{"formula": "NiSi", "sg": "Pnma", "case": "Pt-N pair (Pt on Ni's site and N off-centre on a vacant Ni site), MnP type structure, 96-site supercell, 3.44 Å apart, on lattice sites 2.65 Å apart, sharing no host neighbours, N beside 3 Si and 1 Ni", "xc": "r2SCAN", "excess relaxation volume of the pair over the two separated defects combined [Å3]": -0.7, "maximum displacement d_max of the host atoms [Å]": 0.51, "QTAIM atomic charge q(Pt) [e]": -1.66, "closest Pt-Si contact [Å]": 2.34, "displacement of Pt from the ideal lattice site [Å]": 0.08, "QTAIM atomic charge q(N) [e]": -2.18}
{"formula": "cubic Cu", "sg": "Fm-3m", "case": "Co_Cu-H_i pair, cell with 108 lattice sites, defect–defect distance 3.15 Å, 3 bridging host atoms, H 6-fold coordinated to Cu", "xc": "r2SCAN", "excess relaxation volume of the pair over the two separated defects combined [Å3]": 0.0, "maximum displacement d_max of the host atoms [Å]": 0.04, "QTAIM atomic charge q(Co) [e]": 0.19, "closest Co-Cu contact [Å]": 2.52, "displacement of Co from the ideal lattice site [Å]": 0.02, "QTAIM atomic charge q(H) [e]": -0.28}